DFT results

Calculations on β-Zn2P2O7 [C2/m] with r²SCAN yield an average nearest-neighbor distance at the 6-coordinate Zn site of 2.129 Å.

Calculations on BaSrZnLaTe4 [P2/m] with r²SCAN yield an average nearest-neighbor distance at the 6-coordinate Zn site of 3.105 Å.

With r²SCAN, we obtain for Zn2HgO3 [C2/m] an average nearest-neighbor distance at the 6-coordinate Zn site of 2.220 Å.

Calculations on PbZnSeTe [P2/m] with r²SCAN yield an average nearest-neighbor distance at the 6-coordinate Zn site of 2.834 Å.

Calculations on LuZnF5 [C2/c] with r²SCAN yield an average nearest-neighbor distance at the 6-coordinate Zn site of 2.024 Å.